Ca_Mg in Rh₂Mg₂Sr (I4/mmm) (5.56% Ca) was studied in HSE12s, where its electronic density of states near the Fermi level (within about 0.4 eV) equals 0.306 states/eV per atom.
Within vdW-DF2, Cl_S (4-fold site) in Ir₃S₈ (R3̄) (1 in 24) is found to have an electronic density of states near the Fermi level (within about 0.4 eV) of 0.235 states/eV per atom.
Within GGA-PBEsol, neutral Va_Zr (site 2 of 2) in Nb₃TiZr₂N₆ (P3m1) (48-atom cell) is found to have an electronic density of states near the Fermi level (within about 0.4 eV) of 0.363 states/eV per atom.
NiPt₃Zr₂Si₄ (P4̄m2) was studied in r2SCAN+rVV10, where its electronic density of states near the Fermi level (within about 0.4 eV) equals 0.348 states/eV per atom.
Within HSEsol, neutral Va_P (9-fold site) in CoNbP (P31m) (27-atom cell) is found to have an electronic density of states near the Fermi level (within about 0.4 eV) of 0.364 states/eV per atom.
Within optB86b-vdW, 1T-niobium ditelluride is found to have an electronic density of states near the Fermi level (within about 0.4 eV) of 0.617 states/eV per atom.
Within HSE, neutral Se_P (site 1 of 2) in La₄SbP₂Se (P2/m) (32-atom cell) is found to have an electronic density of states near the Fermi level (within about 0.4 eV) of 0.280 states/eV per atom.
Within MS1, Pb substituting for Al (site 2 of 5) in MgLa2Al7 (P-4m2) (1 in 28) is found to have an electronic density of states near the Fermi level (within about 0.4 eV) of 0.446 states/eV per atom.
Ca_Y (13-fold site) in Y₂Mg (P4/mmm) (1 in 16) was studied in r²SCAN, where its electronic density of states near the Fermi level (within about 0.4 eV) equals 1.219 states/eV per atom.
Within r²SCAN, Pb_Al in tetragonal AlPt₃ (P4/mbm) (1 in 8) is found to have an electronic density of states near the Fermi level (within about 0.4 eV) of 0.515 states/eV per atom.
Within GGA-PBEsol, neutral Va_Ni in Al₅NiHf (P4/mmm) (28-atom cell) is found to have an electronic density of states near the Fermi level (within about 0.4 eV) of 0.384 states/eV per atom.
Neutral La_In in InAuLaSr (F4̄3m) (32-atom cell) was studied in HISS, where its electronic density of states near the Fermi level (within about 0.4 eV) equals 0.516 states/eV per atom.